crystal; space group; system; method; remark; result; expt.
AgPtLa2Mg4; Amm2; -; PET-OMAD-S (machine-learned potential); -; formation energy -0.43 eV per atom; -
Bi2SnBa; Cmcm; +3% biaxial strain in the (100) plane; r²SCAN; -; "density of states within about 0.2 eV of the Fermi level 0.475 states/eV per atom; energy relative to the unstrained cell 5.930 meV/atom; mean in-plane stress, positive in tension 0.827 GPa"; -
Ga3B5N5P3; P3m1; -; vdW-DF3-opt1; -; density of states within about 0.4 eV of the Fermi level 0.278 states/eV per atom; -
Y5ScIr3Pd3; Imm2; -; HISS; -; calculated band gap 0.00 eV; -
Al3Ru4Nb; Cmmm; -; HSE; doubtful: it includes the strain energy of another functional's geometry; energy relative to the P4/mmm order 4.553 meV/atom; -
Cu2KAsO4; I222; -; HSE12s; -; calculated band gap 1.85 eV; -
hunchunite (PbAu2); -; -1.5% biaxial strain in the (001) plane; DFT-LDA; -; "energy relative to the unstrained cell 4.152 meV/atom; mean in-plane stress, positive in tension -1.793 GPa"; -
A15 NiV3; -; -3% uniaxial strain along [111]; MEAM (force field); -; "energy relative to the unstrained cell 2.938 meV/atom; uniaxial stress, positive in tension -2.241 GPa"; -
NiCoZn2Cr2; Amm2; -; GGA-PBEsol; -; "reflectance at 589 nm 65.10 %; refractive index at 589 nm 3.720; extinction coefficient at 589 nm 4.512; refractive index at 193 nm 1.442; extinction coefficient at 193 nm 2.106"; -
Co4TiGe3; I4/mmm; -; GGA-PBEsol; -; magnetic moment 0.34 μB per atom; -
Ba2Cu2Cd2S5; C2/m; -; SevenNet-0 (machine-learned potential); -; formation energy -1.05 eV per atom; -
ordered Mg0.125Cd0.875Te; I-42m; -; r²SCAN0; -; calculated band gap 2.55 eV; -
Ta2ZrC; Cmmm; -; HSE03; -; calculated band gap 0.00 eV; -
ordered La2Sn0.5Si0.5Ge2; P4/m; -; SCAN; doubtful: it includes the strain energy of another functional's geometry; formation energy -0.80 eV per atom; -
AgTa5; C2/m; -; r²SCAN; -; calculated band gap 0.00 eV; -
CrAsS2; C2/m; on the lattice of CrSbS2; PBEsol+DMFT; -; "largest lasting moment of a d shell in the paramagnet 3.098 μB; largest instantaneous moment of a d shell 3.323 μB"; -
GeSi13; Cm; +1.6% uniaxial strain along [010]; r²SCAN; -; "longest distance from Ge to its first shell of neighbours 2.400 Å; mean transverse strain -0.320 %"; -
GaAg3; Pm-3m; -; PET-OMAD-S (machine-learned potential); -; bulk modulus 99 GPa; -
Ga6Zn2Y; P6/mmm; -; PET-OMat-S (machine-learned potential); without LO-TO splitting; highest zone-center phonon 219 cm⁻¹; -
MoLi2Na2O4; C2/m; -; N12; -; "density of states within about 0.2 eV of the Fermi level 0.388 states/eV per atom; spin polarisation near the Fermi level 89.90 %; largest spin moment on one atom 1.591 μB"; -
AlPt2Ti; P4/mmm; -; HISS; -; volume 14.5 Å³ per atom; -
SnCaCl4; C2/m; +1.2% biaxial strain in the (100) plane; rev-vdW-DF2; -; volume 28.8 Å³ per atom; -
Ir7Cu; Fm-3m; -; OFR2; -; calculated band gap 0.00 eV; -
In3Cu2Ag4Au3; P3m1; -; GGA-PBEsol; -; density of states within about 0.4 eV of the Fermi level 0.251 states/eV per atom; -
L12 Pt3Cr; -; +3% biaxial strain in the (110) plane, other dimensions held; GGA-PBEsol; -; calculated band gap 0.00 eV; -
4Hb-TaSe2; P6_3/mmc; -2.4% uniaxial strain along [11-20]; vdW-DF2; -; calculated band gap 0.00 eV; unstrained TaSe2 (phase not stated): band gap = 0 eV (a metal, no gap)
GaPt8Ge2; Immm; -; GGA-PBEsol; -; elastic Debye temperature 232.2 K; -
In3PtPd2Ti3; P-62m; -; v2-sregTM; -; magnetic moment 0.20 μB per atom; -
Sn3GeSi8; Cm; -; DFT-LDA; -; density of states within about 0.4 eV of the Fermi level 0.115 states/eV per atom; -
Nb2PtS6; P-1; P-1 order; rev-vdW-DF2; doubtful: the cell's symmetry or starting geometry may have kept it from a lower structure; formation energy -0.89 eV per atom; -
Ni2PtCoSi4; I4mm; -1.2% biaxial strain in the (001) plane; r²SCAN+rVV10+SOC; -; calculated band gap 0.00 eV; -
PtNi7; Cmmm; +2.4% biaxial strain in the (001) plane; MEAM (force field); -; "energy relative to the unstrained cell 9.667 meV/atom; mean in-plane stress, positive in tension 5.709 GPa"; -